At the r2SCAN+rVV10//rev-vdW-DF2 level, the reaction RuO(chd)* → RuO* + chd* on Ru(10-11) (chd: 1,3-cyclohexadiene) (remark: the same calculation in rev-vdW-DF2 missed its lab check; the path may rise further; only an estimate, as no saddle converged) shows a reaction barrier measured from the adsorbed reactant of 1.13 eV.